DFT results

crystal	symmetry	system	theory	result
Ba2MgPd	R3m	-	optB88-vdW	resistivity times mean free path, ρλ (in the basal plane) 46.56 10⁻¹⁶ Ω m²; resistivity times mean free path, ρλ (along c) 39.34 10⁻¹⁶ Ω m²
Ba1 Ga3 Mg1	I-4m2	-	PBEsol	resistivity times mean free path, ρλ (in the basal plane) 18.51 10⁻¹⁶ Ω m²; resistivity times mean free path, ρλ (along c) 24.48 10⁻¹⁶ Ω m²; Poisson's ratio (Hill average) 0.218; longitudinal speed of sound in a polycrystal 4.139 km/s; transverse speed of sound in a polycrystal 2.486 km/s; elastic Debye temperature 287.8 K
NiAs-type PtSn	P63/mmc	-	PBEsol	resistivity times mean free path, ρλ (in the basal plane) 8.554 10⁻¹⁶ Ω m²; resistivity times mean free path, ρλ (along c) 16.09 10⁻¹⁶ Ω m²
Mo2CuAl	I4/mmm	on the lattice of V2CuAl	PBEsol	resistivity times mean free path, ρλ (in the basal plane) 6.842 10⁻¹⁶ Ω m²; resistivity times mean free path, ρλ (along c) 13.43 10⁻¹⁶ Ω m²
ZnLa2	P4/mmm	-	PBEsol	resistivity times mean free path, ρλ (in the basal plane) 11.88 10⁻¹⁶ Ω m²; resistivity times mean free path, ρλ (along c) 19.71 10⁻¹⁶ Ω m²; Poisson's ratio (Hill average) 0.240; longitudinal speed of sound in a polycrystal 3.186 km/s; transverse speed of sound in a polycrystal 1.862 km/s; elastic Debye temperature 202.3 K
AuAs	I4/mmm	-	PBEsol	resistivity times mean free path, ρλ (in the basal plane) 7.125 10⁻¹⁶ Ω m²; resistivity times mean free path, ρλ (along c) 18.70 10⁻¹⁶ Ω m²
W (wolfram)	Im-3m	+0.5% [111] uniaxial strain	r2SCAN	resistivity times mean free path, ρλ (in the basal plane) 8.912 10⁻¹⁶ Ω m²; resistivity times mean free path, ρλ (along c) 9.038 10⁻¹⁶ Ω m²; energy relative to the unstrained cell 0.288 meV/atom; uniaxial stress, positive in tension 1.435 GPa
Zr2AgAl	I4/mmm	on the lattice of Zr2ZnAl	PBEsol	resistivity times mean free path, ρλ (in the basal plane) 7.871 10⁻¹⁶ Ω m²